Computed values

crystal; space group; case; functional; result
Cs2P2Se6; Immm; -; r²SCAN+rVV10; average volume per atom 32 Å^3/atom
Rh4Ni2Nb3B6; P1; -; r2SCAN; vF (rms) 2.25 10⁵ m/s
AlZnSbSe; Pmm2; -; r²SCAN+rVV10; average volume per atom 26 Å^3/atom
HfBa2Te2Se2; I4/mmm; -; r²SCAN, of the electrons alone, at long wavelengths; "optical birefringence 0.089; refractive index n 2.872"
MoMgBa2N4; P3121; -; PBEsol; formation enthalpy -1.0 eV/atom
AuLiF4; C2/c; -; r2SCAN; magnetization M 0.0 μB/atom
PbTl2Se2; R-3m; -; r²SCAN+rVV10; magnetization M 0.0 μB/atom
HfCs2P2; Ibam; -; r²SCAN+rVV10; "crystallographic density Dx 4.59 g/cm3; E_coh 3.94 eV/atom"
Cu2ZrSeS2; Pmma; -; r2SCAN; electron effective mass m* 0.47 m0
SnHg3F6; Pa-3; -; r2SCAN; "crystallographic density Dx 6.98 g/cm3; E_hull (compound itself excluded from the hull) 66 meV per atom; E_coh 2.86 eV/atom"
CdAg2; Cmcm; -; r2SCAN; magnetization M 0.0 μB/atom
AuMgAgO4; Imma; temperature: 300; Boltzmann equation in r²SCAN; average κL at 300 K (BTE, r2SCAN) 16.86 W/(m·K)